| compound | system | method | mean Born effective charge on Gd atoms [e] | mean Born effective charge on Hf atoms [e] | mean Born effective charge on Zr atoms [e] | mean Born effective charge on Si atoms [e] | mean Born effective charge on O atoms [e] |
|---|---|---|---|---|---|---|---|
| P21/c Hf0.5Zr0.5O2 co-doped with 6.25% Gd and 3.12% Si on the cation sublattice, charge-compensated by vacancies on 1.56% of O sites | fully relaxed Zr15Hf14Gd2SiO63 supercell, one special quasi-random structure | r2SCAN+rVV10 | 3.96 | 5.13 | 5.21 | 4.08 | -2.57 |